DFT results

| Formula | Theory | Shortest distance to an Hf atom at the transition state of the lowest-barrier hop [Å] | Adatom height at the transition state of the easiest hop, relative to the clean surface's outermost atom [Å] | Magnitude of the adatom's Hirshfeld spin moment at the transition state of the lowest-barrier hop [Bohr magnetons] |
|---|---|---|---|---|
| a single Y adatom on Hf(0001) | DFT-PBEsol | 2.75 | 2.37 | 0.00 |